Computed values

Calculations on a (111)-cut slab of cubic HfO$_2$ (P$\bar{4}$3m) with 5 cationic layers and vacuum on both sides (2 H$_2$O adsorbed on each surface per 44 Å² cell) with r2SCAN on r2SCAN+rVV10 geometries (remark: not checked against measurements; the film left that phase as it relaxed, and what it became depends on the search; sensitive to the arrangement of H) yield a magnitude of the difference between its faces' vacuum levels of 1.16 eV.

Calculations on an unsupported 6-cation-layer ZrO$_2$ (100) slab cleaved from the centrosymmetric orthorhombic Pbcn phase (Miller indices referred to a 5.0 × 5.6 × 5.2 Å cell, 2 H$_2$O adsorbed per 29 Å² surface cell on each side) with PBEsol on r2SCAN+rVV10 geometries (remark: not checked against measurements; the Pbcn crystal isn't quite a minimum; sensitive to the arrangement of H) yield a magnitude of the difference between its faces' vacuum levels of 0.00 eV.

With HSE06 on r2SCAN+rVV10 geometries, we obtain for a free-standing (110) slab of tetragonal (P42/nmc) Hf$_{0.5}$Zr$_{0.5}$O$_2$ with 8 cation layers (indices defined for lattice constants 3.6, 3.6, 5.2 Å, hafnium and zirconium occupying alternate planes, double-sided adsorption with 2 H$_2$O per side in a 26 Å² cell) (remark: not checked against measurements; it may have no barrier to the lower form; sensitive to the arrangement of H; only metastable) a magnitude of the difference between its faces' vacuum levels of 0.00 eV and a change in ionisation energy from the bare film (from the bulk band edge, mean of both faces) of -1.97 eV.